First-principles data

- cassiterite (tin(IV) oxide), Ta_Sn–Zn_Sn center, charge 0, spin 1/2, about Cs symmetry, nucleus: Sn with 6 O at 2.01 to 2.14 Å, 2.14 Å from the atom with the most spin: PBEsol on HSE06 geometries (remark: the isotropic part lacks core polarization) isotropic ¹¹⁹Sn hyperfine coupling constant A_iso 162 MHz, ¹¹⁹Sn dipolar hyperfine coupling T (A∥ = a_iso + 2T) 3.57 MHz